Simulation summary

Ba1 F11 Fe1 Ti2 (I4/m); r2SCAN; total magnetic moment per atom: 0.34 Bohr magnetons per atom
LiLa4CoO8 (Cmmm); PBE+U; total magnetic moment per atom: 0.00 Bohr magnetons per atom
B2 Cd2 Mn1 O6 (P-1); r2SCAN; total magnetic moment per atom: 0.00 Bohr magnetons per atom
MnF2, sheet; PBEsol+U; total magnetic moment per atom: 1.67 Bohr magnetons per atom
AgCo3 (Pm-3m), on the lattice of RhCo3; PBE; total magnetic moment per atom: 1.28 Bohr magnetons per atom
CdGeFe2O5 (P21/m); r2SCAN; total magnetic moment per atom: 0.00 Bohr magnetons per atom
VNbC2 (P-6m2), at 15 GPa; r2SCAN (remark: doubtful: the cells may be in different spin or electronic states, so their differences needn't come from the stated change); total magnetic moment per atom: 0.22 Bohr magnetons per atom
Co1 In1 Ni1 (P6<sub>3</sub>/mmc); PBE; total magnetic moment per atom: 0.32 Bohr magnetons per atom
Gd1 N1 (Fm-3m), -3% biaxial strain in the (001) plane; PBEsol; total magnetic moment per atom: 3.50 Bohr magnetons per atom; vs experiment: unstrained Gd1 N1 (Fm-3m): saturation moment per atom = 3.3 μB (0 K)
I2 Ni1, sheet; LDA; total magnetic moment per atom: 0.67 Bohr magnetons per atom
K2La2V3O10 (I4/mmm); PBE+U; total magnetic moment per atom: 0.18 Bohr magnetons per atom
Co2 O3 S3 Y2 (P-4m2); PW91; total magnetic moment per atom: 0.13 Bohr magnetons per atom
Cr3 Ni1 Pb4 (P-3m1); LDA (remark: doubtful); total magnetic moment per atom: 0.47 Bohr magnetons per atom
MnFe2Pt4Ni5 (Pmm2), +2% biaxial strain in the (100) plane; PBE; total magnetic moment per atom: 1.17 Bohr magnetons per atom
NiAs-type CrAs (P63/mmc); rSCAN; total magnetic moment per atom: 1.36 Bohr magnetons per atom; vs experiment: CrAs (zincblende, F-43m): saturation moment per atom = 1.5 μB (film, 300 K, epitaxial on GaAs(001), field in plane, SQUID magnetometry)
Al1 Fe1 O6 Y2 (Fm-3m); PBEsol; total magnetic moment per atom: 0.10 Bohr magnetons per atom